Computed values

Q: What does DFT (r2SCAN) give for Ta2Fe3Rh (space group P63/mmc)?
A: The total magnetic moment per atom is 0.00 μB per atom.

Q: What does DFT (r2SCAN) give for Ti6PdBi (space group Pm-3)?
A: The total magnetic moment per atom is 0.00 μB per atom.